First-principles data

bare Mo(110) versus amorphous Ta2O5 with 4.7 OH per nm², initial uptake of MoO2Cl2 after the inhibitor butylphosphonic acid (100 Pa; a layer with a one-molecule gap in each cell wherever it stays), precursor at 10 Pa by transition-state theory on optB88-vdW//r2SCAN+rVV10 (no better than guessing on published processes) (remark: r2SCAN+rVV10 missed its lab check on sticking probabilities; first steps on ideal surfaces, not a film's selectivity; one patch of a glass that a learned potential made; the slab has a lower form; this approach missed its lab check on selectivity) → log10 of the uptake rate ratio of Mo(110) to Ta2O5 at 250 °C -0.4